DFT results

TaWC in P3m1 by PBEsol -> elastic constant C13 198.1 GPa, elastic constant C33 548.6 GPa, elastic constant C44 165.4 GPa
TaWGe2Si2 in Amm2, Ga substituting for Ge (next to 5 Si, 2 Ta and 3 W), 1 in 12 by PBE (remark: doubtful: it includes the strain energy of another functional's geometry) -> substitution energy 0.04 eV
VCo2Sn in Fm-3m by PBE (remark: doubtful: the average over energy may be far from the value at the Fermi level itself, and can even change the other way) -> spin polarisation near the Fermi level 57.75 %
rutile NiF2 in P42/mnm, Se substituting for F, under -0.8% of biaxial strain in the (001) plane, 1 in 16 by r2SCAN+rVV10 (remark: doubtful: it includes the strain energy of another functional's geometry) -> substitution energy 5.71 eV
ordered Si₀.₅Sn₀.₅ in I4̄m2, substitutional B on the Si site (BSi) (next to 4 Si), 16.7% B by r2SCAN+D3(BJ) -> density of states within about 0.4 eV of the Fermi level 0.191 states/eV per atom
δ′-NbN in P6₃/mmc, neutral interstitial N (Nᵢ), 36-atom cell, N-rich by PBEsol -> formation energy 4.02 eV
Ge3 V1 in Pm3̄n, substitutional Si on the Ge site (Si(Ge)), 16.7% Si by rSCAN -> density of states within about 0.4 eV of the Fermi level 0.485 states/eV per atom, spin polarisation near the Fermi level -15.19 %, net spin moment of the cell 3.696 μB, largest spin moment on one atom 1.756 μB
Ge2 Sb2 Sn1 Te6 in Cm, neutral Te vacancy defect (VTe) (site 6 of 6), 33-atom cell by LDA -> density of states within about 0.4 eV of the Fermi level 0.337 states/eV per atom